Computed values

formula	space group	case	functional	result
ScIn2GaN4	P3m1	at 5 GPa	GGA-PBE	wavenumber of the lowest-lying optical phonon at the Brillouin zone centre (negative if imaginary) 62.90 cm-1
cadmium(II) fluoride	P4₂/mnm	-	PET-OMAD-S (machine-learned potential)	wavenumber of the lowest-lying optical phonon at the Brillouin zone centre (negative if imaginary) -78.45 cm-1
TiSi₄C₅	R3m	-	GGA-PBE	wavenumber of the lowest-lying optical phonon at the Brillouin zone centre (negative if imaginary) 95.28 cm-1
Rb₄HCl₃	P4/mmm	-1.5% biaxial strain in the (100) plane, other dimensions held	GGA-PBEsol	wavenumber of the lowest-lying optical phonon at the Brillouin zone centre (negative if imaginary) 26.59 cm-1; relative permittivity ε_r (electronic contribution, averaged over directions) 2.535; isotropically averaged refractive index n(λ → ∞) 1.592
hafnium monocarbide	P6₃mc	-	PET-OMat-S (machine-learned potential)	wavenumber of the lowest-lying optical phonon at the Brillouin zone centre (negative if imaginary) 81.82 cm-1
MoCrN₂	Pmm2	-	MACE-MPA-0 (machine-learned potential)	wavenumber of the lowest-lying optical phonon at the Brillouin zone centre (negative if imaginary) 169.8 cm-1
SnGeSi₂S₈	Imm2	-	SevenNet-l3i5 (machine-learned potential)	wavenumber of the lowest-lying optical phonon at the Brillouin zone centre (negative if imaginary) -211.1 cm-1
V₄FeCuO₁₂	P1̄	-	CHGNet 0.3.0 (machine-learned potential)	wavenumber of the lowest-lying optical phonon at the Brillouin zone centre (negative if imaginary) -44.07 cm-1